Calculated properties

compound, space group, case, theory, remark, specific surface energy [J m-2]
LaNiCu₂(001) surface, "P1̄, triclinic", 18.0 Å thick film, HSE, doubtful: it includes the strain energy of another functional's geometry, 1.15
Ta₃Mo₅(100) surface, "I4mm, tetragonal", 6.7 Å thick film, EAM (force field), -, 2.14